According to r²SCAN with HSE06 band edges, the TiSi/AlP(110) contact (remark: this method failed a lab check: a barrier's change between two contacts on one III–V crystal; this method failed a lab check: a barrier's change between two nitrides or other such compounds on Si or Ge) has a Schottky barrier to the conduction band of 0.544 eV and a Schottky barrier to the valence band of 1.71 eV.
At the r²SCAN+rVV10 with HSE06 band edges level, the Cu(110)/LaTaO4(001) interface (remark: this method failed a lab check: a barrier's change between two metals on one substrate) shows a Schottky barrier to the conduction band of 1.09 eV and a Schottky barrier to the valence band of 3.91 eV.
At the r²SCAN+rVV10 with HSE06 band edges level, Rh(111) in contact with β-gallia-structured Ga2O3(100) shows a Schottky barrier to the conduction band of 0.802 eV.
According to r²SCAN+rVV10 with HSE06 band edges, the CoGa(110)/BaTe(100) interface, lattice match 2 (remark: this method failed a lab check: a barrier's change between two metals on one substrate) has a Schottky barrier to the conduction band of 0.496 eV and a Schottky barrier to the valence band of 1.55 eV.
According to r²SCAN+rVV10 with HSE06 band edges, TiC(100)/1L-PtS2 (remark: this method failed a lab check: a barrier's change between two contacts, against spectra) has a Schottky barrier to the conduction band of 0.695 eV and a Schottky barrier to the valence band of 1.96 eV.
According to r²SCAN+rVV10 with HSE06 band edges, Fm-3m Al(100) on Fd-3m CoAl2O4(100), fit 2 (remark: this method failed a lab check: a barrier's change between two metals on one substrate) has a Schottky barrier to the conduction band of 2.35 eV and a Schottky barrier to the valence band of 2.74 eV.
At the r²SCAN with HSE06 band edges level, the La/InAs(110) contact (remark: this method failed a lab check: a barrier's change between two contacts on one III–V crystal; this method failed a lab check: a barrier's change between two nitrides or other such compounds on Si or Ge) shows a Schottky barrier to the conduction band of -0.623 eV and a Schottky barrier to the valence band of 0.873 eV.
At the r²SCAN with HSE06 band edges level, the MoSi2/AlP(001) contact (remark: this method failed a lab check: a barrier's change between two contacts on one III–V crystal; this method failed a lab check: a barrier's change between two nitrides or other such compounds on Si or Ge) shows a Schottky barrier to the conduction band of 0.734 eV and a Schottky barrier to the valence band of 1.52 eV.
According to r²SCAN with HSE06 band edges, the Be/GaP(100) contact (remark: this method failed a lab check: a barrier's change between two contacts on one III–V crystal; this method failed a lab check: a barrier's change between two nitrides or other such compounds on Si or Ge) has a Schottky barrier to the conduction band of 0.980 eV and a Schottky barrier to the valence band of 1.25 eV.
At the r²SCAN+rVV10 with HSE06 band edges level, Cmcm NiB(010) on Pm-3m Ca3SnO(100), fit 3 (remark: this method failed a lab check: a barrier's change between two metals on one substrate) shows a Schottky barrier to the conduction band of 0.773 eV and a Schottky barrier to the valence band of -0.532 eV.
According to r²SCAN+rVV10 with HSE06 band edges, Cd(10-10)/1L-SnS2 (remark: this method failed a lab check: a barrier's change between two contacts, against spectra) has a Schottky barrier to the conduction band of 0.142 eV and a Schottky barrier to the valence band of 2.32 eV.
At the r²SCAN with hybrid band edges level, amorphous Hf0.9Al0.1O1.95 on 4H-SiC (remark: a learned potential made the glass; this method failed a lab check: barrier for electrons) shows a conduction-band offset ΔE_c (Hf0.9Al0.1O1.95 relative to 4H-SiC) of 0.652 eV.
At the r²SCAN+rVV10 with HSE06 band edges level, the Zr5Te6(10-11)/LaP(100) interface (remark: this method failed a lab check: a barrier's change between two metals on one substrate) shows a Schottky barrier to the conduction band of -0.402 eV and a Schottky barrier to the valence band of 0.476 eV.
According to r²SCAN with HSE06 band edges, Re on InP(001) (remark: this method failed a lab check: a barrier's change between two contacts on one III–V crystal; this method failed a lab check: a barrier's change between two nitrides or other such compounds on Si or Ge) has a Schottky barrier to the conduction band of 0.334 eV and a Schottky barrier to the valence band of 1.00 eV.
According to r²SCAN+rVV10 with HSE06 band edges, the Ag2F(01-11)/HfSiO4(100) interface (remark: this method failed a lab check: a barrier's change between two metals on one substrate) has a Schottky barrier to the conduction band of 3.60 eV and a Schottky barrier to the valence band of 3.69 eV.
According to r²SCAN+rVV10 with HSE06 band edges, the ZrB2(10-11)/BaAgP(0001) interface (remark: this method failed a lab check: a barrier's change between two metals on one substrate) has a Schottky barrier to the conduction band of 0.935 eV and a Schottky barrier to the valence band of -0.200 eV.